B incorporated on the Si sublattice complexed with Mg incorporated on the Si sublattice in α-quartz SiO2 [No. 154] (charge -2, spin 1/2, about C1 symmetry, nucleus: O with 1 B at 1.45 Å and 1 Si at 1.59 Å, 2.3 Å from the atom with the most spin) was studied in HSE06, where its isotropic ¹⁷O hyperfine coupling a equals -17.6 MHz, its axial ¹⁷O hyperfine coupling b (A∥ = a + 2b) equals -10.1 MHz, its quadrupole coupling eQVzz/h of ¹⁷O equals -5.81 MHz, its field-gradient asymmetry η equals 0.05, its net spin on the atom (in its Voronoi cell) equals 0.054 electrons and its net s spin on the atom (in its PAW sphere) equals 0.003 electrons.

W incorporated on the Hf sublattice in baddeleyite-type HfO2 (charge 0, spin 1, about C1 symmetry, nucleus: O with 1 W at 2.02 Å and 2 Hf at 2.06 to 2.15 Å, 2.02 Å from the atom with the most spin) was studied in PBEsol on HSE06 geometries, where its isotropic ¹⁷O hyperfine coupling a equals 0.51 MHz, its axial ¹⁷O hyperfine coupling b (A∥ = a + 2b) equals -2.18 MHz, its quadrupole coupling eQVzz/h of ¹⁷O equals -2.10 MHz and its net spin on the atom (in its Voronoi cell) equals 0.062 electrons.